We ran r²SCAN+rVV10 on the reaction Cu* + 2 Cl* + 2 Hdmae(g) → Cu vacancy + Cu(dmae)2(g) + 2 HCl(g) (dmae = 2-dimethylaminoethoxide) at a top Cu atom (originally bonded to 4 Cl) on CuCl₂ (001) surface (1.67 nm² supercell) (remark: this method missed its lab check on which materials etch; a lower magnetic state may exist) and found that its ΔE_overall per atom removed is 3.44 eV.
We ran r²SCAN-D4//PBE0-D3(BJ) on the gas-phase reaction Sc(MeCp)3 + NH3 → Sc(MeCp)2(NH2) + MeCpH (remark: not checked against measurements; the saddle lies below the separated products; the barrier from the reactants' complex may be much higher) and found that its enthalpy of activation, ΔH‡, at T = 298 K for a single step, with separated reactants as the zero of enthalpy is 5.7 kJ mol⁻¹.
We ran PBE0-D3(BJ)//ωB97X-D3(BJ) on ion-pair production in the gas phase (e + C₂F₅Cl → CF₂ClCF₂⁺ + F⁻ + e) (parent molecule: chloropentafluoroethane) (remark: not checked against measurements) and found that its thermodynamic threshold (T = 0 K) is 10.85 eV.
We ran DFT-r2SCAN on O-site vacancy in an amorphous InGaZnO₄ model cooled at 270 K/ps (EF = E_CBM, μ = ½E(O₂)) (remark: a learned potential made the glass; not checked against measurements) and found that its SD of E_form over sites (charge state +2) is 0.69 eV.
When a Zn atom (bonded to 4 O at 1.95 to 2.03 Å) in amorphous indium gallium zinc oxide with an atomic ratio of In:Ga:Zn = 1:1:2 (undefected host, quenched structure no. 4) is calculated with r²SCAN with semicore states (remark: such values missed their lab check; a learned potential made the glass), the ⁶⁷Zn quadrupolar coupling constant C_Q is 13.2 MHz.
We ran rev-vdW-DF2//r²SCAN+rVV10 on the reaction C2H5S2* + H* → ethanedithiol at a full inhibitor layer of 1,2-ethanedithiol (bound by ethanedithiol + NH2* → C2H5S2* + NH3; 3.4 per nm²) on a-Si₃N₄ surface bearing 4.3 NH₂ groups and 4.3 NH groups per nm² (surface cell area 1.16 nm²) (remark: r2SCAN+rVV10 missed its lab check on layers' densities and losses; a lower path may exist; its edge-sharing tetrahedra may be unusually reactive; one patch of a glass that a learned potential made; the products lie above the transition state; the reference surface relaxed to a lower form; the slab has a lower form) and found that its energy barrier is 2.24 eV.
We ran rev-vdW-DF2//r²SCAN+rVV10 on the reaction H* + H* → H2(g) (recombinative desorption) at neighbouring atoms of two dimers in one row (Ge-H and Ge-H) on otherwise uncovered Ge₀.₈₇₅Sn₀.₁₂₅(001)-2×1, commensurate with the germanium lattice at −1.9% strain (2.56 nm² supercell) (remark: r2SCAN+rVV10 missed its lab check on barriers; a state with two lone dangling bonds may have a lower, spin-polarized form; one random arrangement of the alloy) and found that its energy barrier is 1.08 eV and its Ea,rev (from adsorbed products) is 0.46 eV.
We ran r²SCAN+rVV10 with HSE06 band edges on an erbium substitutional on antimony in antimonselite (antimony selenide) (substitutional on Wyckoff site 4c, surrounded by 6 selenium atoms at a mean 2.95 Å, atoms taken from and returned to the pure elements) (remark: the guest's 4f shell is frozen; not checked against measurements) and found that its E_form (EF at midgap) is -4.33 eV and its defect charge state q (EF at midgap) is 0.00 e.
We ran r²SCAN + Boltzmann transport on AuCu3-type YIn₃ (remark: this method missed its lab check) and found that its phonon-limited electron mean free path at 295 K, calculated as ρλ divided by the phonon-limited resistivity is 8.42 nm and its current-weighted mean electron scattering length λ_mfp at 295 K is 9.40 nm.
When a freestanding (011)-oriented ZrO₂ thin film 8 cation layers thick, cut from the ferroelectric orthorhombic Pca2_1 phase (polar axis c, with 1 × (O added as a peroxide) on each face per 38 Å² cell, faces named by its polarization as cut) is calculated with LDA on r²SCAN+rVV10 geometries (remark: not checked against measurements; the film left that phase as it relaxed, and what it became depends on the search; rough, as the bare film leaves this phase), the oxygen adsorption energy E_ads per adatom in the peroxo configuration, with respect to the clean film and O₂ (exothermic if negative) is -0.278 eV.
When interstitial hydrogen near the interface between SiO₂ and Si(110) (0.1 Å into Si from interface 2, 2 Si bonds at q = +1, 1 Si bonds at q = -1) is calculated with DFT-HSE06 (remark: one site in one model; its depth differs with its charge; this method missed its lab check), the effective Hubbard correlation energy U of the defect at charge 0 is -0.39 eV.
We ran a collision-limit estimate on ωB97M(2)//PBE0-D3(BJ) with Lindemann falloff on the gas-phase reaction Ti(CH3)Cl3 → TiCl3 + CH3 (remark: not checked against measurements) and found that its log10 of the upper limit to the rate constant in s⁻¹ at 300 °C in 100 Pa of N₂ is -3.1.
We ran r²SCAN+rVV10 on the reaction H2(g) → H* + H* (dissociative adsorption; H goes to the In adatom and H to the In rest atom) at an adatom and the nearest rest atom (bare In and bare In) on clean InN(0001)-(2×2) with In adatoms (1.30 nm² supercell) (remark: not checked against measurements; the path was followed in a higher electronic state) and found that its energy change on going from the separated reactants to the product is -0.71 eV.
When boron-doped SiGe (F-43m) with a dopant concentration of 2.2×10²⁰ atoms/cm³ (0.926% of the germanium replaced) (periodically doped ordered alloy, neutral impurities, r2SCAN cell parameters from before doping, excluding SOC) is calculated with DFT-r2SCAN (remark: the same calculation in HSE06 missed its lab check), the calculated band gap change of the undoped host at the same hole concentration in a jellium background is 0.005 eV, the conductivity effective mass of the undoped host with an equal hole concentration in jellium is 0.288 m_0 and the unscreened ħω_p (undoped host, same hole concentration in jellium) is 1.02 eV.
When AlMe3 adsorbed on hydroxylated β-Ga2O3(010), with 5.8 terminal OH and 5.8 bridging OH per nm² (coverage 0.73 per nm², reacted: split into AlC2H6 (on O) and CH3 (on Ga), 1 Al-C bond opened) is calculated with RPBE-D3//r²SCAN+rVV10 (remark: not checked against measurements; counts from the monomer, though the vapour can be largely dimers; other products may be lower), the energy of reactive adsorption from the gas phase, negative for exothermic adsorption is -2.11 eV.
We ran ωB97M-V/SMD//B3LYP-D4 on the aqueous cleavage of the Si-O bond of Si(NH2)3-OSiH3 (a cluster model of silicon oxynitride) by acid hydrolysis with H3O⁺ (3 further explicit waters, etchant at 1 mol/L, associative path) (remark: this method missed its lab check) and found that its Gibbs free energy of the reactant complex relative to the separated reactants at 25 °C is -17.9 kJ mol⁻¹, its G_rel of the 1st TS (forming Si–O bond, 25 °C, zero at separated reactants) is 1.1 kJ mol⁻¹, its Gibbs free energy of the first intermediate (adduct) relative to the separated reactants at 25 °C is -24.4 kJ mol⁻¹, its ΔG(TS2, 3 H transfers) vs. separated reactants at 25 °C is 3.0 kJ mol⁻¹, its Gibbs free energy change from the separated reactants to the second intermediate, an adduct, at 25 °C is -78.4 kJ mol⁻¹ and its G_rel of TS3 (forming Si···O bond, 2 H transfers, zero at separated reactants, 25 °C) is -11.1 kJ mol⁻¹.
We ran DFT-r2SCAN on a free-standing 1.17 nm thick (001) film of TaAs (I41md) (8 atomic layers, unlike faces with the top one Ta-terminated) (remark: this method missed its lab check on elements' work functions; magnetic here, unlike the bulk, perhaps spuriously) and found that its work function Φ averaged over both faces is 4.63 eV.
We ran PBEsol on HSE06 geometries on the model's 3 Hf atoms bonded to five O in the amorphous HfO2 in a stack of non-crystalline HfO₂ layer over a non-crystalline Al₂O₃ underlayer (remark: atoms' shifts narrowly missed their lab check; one small model of the interface; the frozen core made Hf's shifts 21% too large in test molecules) and found that its mean initial-state Hf 4f binding energy shift relative to the average in the amorphous HfO₂ interior is -0.08 eV, its min. initial-state Hf 4f CLS (vs. a-HfO₂ interior average) is -0.16 eV and its highest initial-state Hf 4f binding energy shift with respect to the average inside the a-HfO₂ is 0.01 eV.
We ran rev-vdW-DF2 on CH₃C(O)CC(CH₃)O/RuSi(110) (CsCl-type, Ru/Si-terminated) and found that its sum of net atomic Bader charges over the adsorbate is -1.30 e, its adsorbate-induced work function change, one adsorbate per 0.97 nm² is -1.17 eV and its highest-frequency harmonic mode of the adsorbate is 3088 1/cm.
When gaseous TaF3 (name: tantalum trifluoride) is calculated with B2GP-PLYP-D3(BJ)//ωB97X-D3(BJ) (remark: not checked against measurements), the IP_vert is 8.29 eV, the adiabatic IP is 8.19 eV, the VEA is 0.39 eV, the adiabatic electron affinity Eea is 0.73 eV and the VDE (anion) is 1.35 eV.
We ran r²SCAN-D4//ωB97X-D3(BJ) on the gas-phase dissociative ionization e⁻ + AlPhCl → AlPh + Cl⁺ + 2 e⁻ (remark: not checked against measurements) and found that its thermodynamic threshold (T = 0 K) is 16.97 eV.
We ran DD-PBE0 on HSE06 geometries on the lanthanum-vacancy pair (La_Hf–Vac_O) in monoclinic hafnium oxide (P2₁/c, #14) (charge 0, spin 1/2, on the O site with 3 Hf at a mean 2.08 Å, about C1 symmetry, nucleus: Hf with 6 O at 2.01 to 2.24 Å, 3.57 Å from the atom with the most spin) and found that its atomic spin population (Voronoi partitioning) is 0.229 electrons.
We ran DFT-PBEsol on the polar Pca2₁ phase of ZrO₂ with 6.25 cat.% Y and compensating vacancies on 1.56% of O sites (film constrained in plane to the (111) net of the polar phase, biaxially strained by +1%, own lowest-energy orientation, alloy modeled by one Zr₃₀Y₂O₆₃ SQS) (remark: not checked against measurements) and found that its relative energy with respect to the ferroelectric Pca2_1 film is 0.0 meV per formula unit.
When yttrium-doped Hf₀.₅Zr₀.₅O₂, antipolar orthorhombic phase (Pbca), 6.25% of cation sites doped, 1.56% of oxygen sites vacant as compensation (film constrained in plane to the (001) net of the polar phase, biaxially strained by -3%, own lowest-energy orientation, alloy modeled by one Hf₁₅Zr₁₅Y₂O₆₃ SQS) is calculated with r²SCAN+rVV10 (remark: not checked against measurements), the smallest of the three pseudocubic lattice parameters is 4.903 Å, the median of the three pseudocubic lattice parameters is 5.104 Å and the longest pseudocubic lattice constant is 5.302 Å.
We ran B2GP-PLYP-D3(BJ)//ωB97X-D3(BJ) on the gas-phase dissociation RuCl(NH2) → RuCl + NH2 (remark: not checked against measurements) and found that its 0 K bond dissociation energy is 3.05 eV.
We ran HSE06 (relaxed in HSE06) on nitrogen substituting for oxygen in amorphous indium zinc oxide with In:Zn = 5:1 (EF at the CBM, chemical potentials referenced to ½N₂ and ½O₂) (remark: a learned potential made the glass; not checked against measurements, and a related check on crystals missed) and found that its SD of E_form over sites (charge state +1) is 0.42 eV, its SD of E_form over sites (charge state 0) is 0.24 eV and its SD of E_form over sites (charge state -1) is 0.26 eV.
When cyclo[CH(SiH₃)CHCHCHCH]_ads → cyclo[CH(SiH₂)CHCHCHCH]_ads + H_ads at the Co/Si-terminated CoSi₂(110) surface is calculated with rev-vdW-DF2 (remark: it probably has a faster way to split; DFT didn't follow the whole path), the Si-H bond length in the transition state (breaking bond) is 1.51 Å, the ν_imag of the transition state (magnitude, slab frozen) is 82 1/cm, the Bader charge on the adsorbate in the transition state (net) is -1.18 e and the zero-point energy contribution to the forward activation barrier is 0.00 eV.
We ran scalar-relativistic ωB97M-V on an isolated pair of neutral Ru and I atoms (lowest electronic state found, relative to the separate atoms) (remark: not checked against measurements) and found that its potential energy of interaction with the atoms 0.35 Å apart is 8838.7 eV, its potential energy of interaction with the atoms 0.4 Å apart is 6098.6 eV, its potential energy of interaction with the atoms 0.45 Å apart is 4406.1 eV, its potential energy of interaction with the atoms 0.5 Å apart is 3279.9 eV, its potential energy of interaction with the atoms 0.6 Å apart is 1873.5 eV and its potential energy of interaction with the atoms 0.7 Å apart is 1081.2 eV.
We ran PBEsol at r²SCAN's lattice on a nitrogen substitutional on oxygen in corundum (alumina) (C2 geometry, q = -1) and found that its mean separation of the defect's nitrogen atom from 4 neighbouring aluminum atoms is 1.854 Å.
We ran B3LYP-D4/C-PCM on Si(OSiH₃)₂(OCH₃)-OSiH₃ in an aqueous medium (reactant state, dash marks the bond to be attacked) and found that its d(Si–O) for the bond to the leaving group is 1.622 Å.
When pseudomorphic W on Ta(110) (3 monolayers) is calculated with r²SCAN+rVV10, the work function Φ is 4.75 eV, the shortest bond from the contact layer to a substrate Ta atom is 2.76 Å, the Bader charge per atom in the first layer is -0.25 e, the top-layer spin magnetic moment per atom (Hirshfeld, absolute value) is 0.00 μ_B and the d-band center (εd) of the topmost layer relative to EF is 0.14 eV.
When an indium substitutional on silicon in CaF2-type nickel disilicide is calculated with DFT-PBEsol (remark: not checked against measurements), the hydrostatic strain-induced shift in formation energy at ΔV/V = -1.5% is 128 meV, the hydrostatic strain-induced shift in formation energy at ΔV/V = +1.5% is -124 meV, the formation energy shift under -2% in-plane biaxial strain on (001) is 124 meV, the formation energy shift under +2% in-plane biaxial strain on (001) is -55 meV, the formation energy change ΔE_form (uniaxial stress ∥ [100], -1% strain) is 18 meV and the formation energy change ΔE_form (uniaxial stress ∥ [100], +1% strain) is -10 meV.